DFT results

According to RPBE on rescaled r²SCAN geometries, an O interstitial defect in hexagonal TaB2 in P6/mmm, no. 191 (p(H2O) = p(H2) = 1 bar, assuming no compound formation) (remark: not checked against measurements; the real crystal is probably full of vacancies, unlike this ideal one) has a base-10 logarithm of the solid solubility of oxygen at 100 °C in atoms per matrix atom of -57.7, a base-10 logarithm of the solid solubility of oxygen at 400 °C in atoms per matrix atom of -33.0 and a base-10 logarithm of the solid solubility of oxygen at 800 °C in atoms per matrix atom of -21.4.
At the DFT (r2SCAN) level, an O interstitial defect in hexagonal NbB2 in P6/mmm, no. 191 (O2 partial pressure of 1 bar, provided no compound precipitates) (remark: not checked against measurements; the real crystal is probably full of vacancies, unlike this ideal one) shows a base-10 logarithm of the solid solubility of oxygen at 100 °C in atoms per matrix atom of -27.9, a base-10 logarithm of the solid solubility of oxygen at 400 °C in atoms per matrix atom of -17.6 and a base-10 logarithm of the solid solubility of oxygen at 800 °C in atoms per matrix atom of -12.8.
At the DFT (r2SCAN) level, an O interstitial defect in hexagonal Re in P6_3/mmc, no. 194 (O2 partial pressure of 1 bar, provided no compound precipitates) (remark: this method missed its lab check on heats of solution) shows a base-10 logarithm of the solid solubility of oxygen at 100 °C in atoms per matrix atom of -5.7, a base-10 logarithm of the solid solubility of oxygen at 400 °C in atoms per matrix atom of -5.3 and a base-10 logarithm of the solid solubility of oxygen at 800 °C in atoms per matrix atom of -5.1.